{"compound": "Cu", "space_group": "No. 225", "system": "(100) cleavage through a layer of substitutional Se on Cu sites, Se areal density 3.92 nm⁻², i.e. 1 per 4 in-plane primitive cells, uncharged cell, interlayer spacing 1.79 Å at the cut", "method": "r²SCAN", "traction at a rigid opening displacement of 2.2 Å [GPa]": 3.46}
{"compound": "TiN", "space_group": "No. 225", "system": "(100) cleavage through a layer of substitutional F on N sites, 1 F per 4 primitive 2D cells (2.79 nm⁻²), neutral cell, cleavage plane between layers 2.12 Å apart, both faces expose Ti and N", "method": "r²SCAN", "traction at a rigid opening displacement of 2.2 Å [GPa]": 2.50}